Compound	System	Theory	Bader charge q of the nickel atom [e]	Overall QTAIM (Bader) charge of the ligands [e]	Outward shift of the Ni atom [Å]	Shortest bond distance from the Ni atom to the surface [Å]	Number of surface bonds retained by the Ni atom
NiCl2(10-14) with a single extra NiCl2 formula unit	added Ni atom (originally bonded to 4 Cl) carrying 1 NMe2 (the surface has 1 Cl fewer), 1.44 nm² cell	r2SCAN+rVV10	1.04	-0.36	0.26	2.17	3